First-principles data

| compound | symmetry | system | theory | remark | ⁶⁹Ga isotropic hyperfine coupling [MHz] | dipolar hyperfine coupling T(⁶⁹Ga) (A∥ = A_iso + 2T) [MHz] |
|---|---|---|---|---|---|---|
| wurtzite gallium nitride | - | defect pair of a missing Ga atom and a substitutional Sn impurity at the Ga site (v_Ga–Sn_Ga), charge -1, spin 1/2, about C1 symmetry, nucleus: Ga with 4 N at 1.92 to 1.96 Å, 1.92 Å from the atom with the most spin, the higher in isotropic coupling's size of 2 such | r2SCAN on HSE06 geometries | the isotropic part lacks core polarization; in a test radical the isotropic part was over 25% off the all-electron value | -107 | 1.17 |
| beta-gallium oxide | - | defect pair of a substitutional N impurity at the O site and a substitutional F impurity at the O site (N_O–F_O), charge +1, spin 1/2, on the O site with 3 Ga at a mean 1.91 Å and the O site with 3 Ga at a mean 1.87 Å, about C1 symmetry, nucleus: Ga with 3 O at 1.83 to 1.86 Å and 1 N at 1.89 Å, 1.89 Å from the atom with the most spin | r2SCAN on HSE06 geometries | the isotropic part lacks core polarization; in a test radical the isotropic part was over 25% off the all-electron value | -125 | 3.09 |
| InGaZnO4 | P2/m | Si on Ga's site next to Zn on Ga's site, Ga and Zn ordered in rows, charge +1, spin 1/2, about C1 symmetry, nucleus: Ga with 5 O at 1.85 to 2.14 Å, 1.94 Å from the atom with the most spin | HSE06 | the isotropic part lacks core polarization | -71.1 | -1.02 |